Ti₄Ni₇Ge₆ in Im-3m, #229, manganese atom occupying a nickel lattice site (6-fold site), 1 in 14 by HSE06 (remark: doubtful: it includes the strain energy of another functional's geometry) => substitution energy 1.92 eV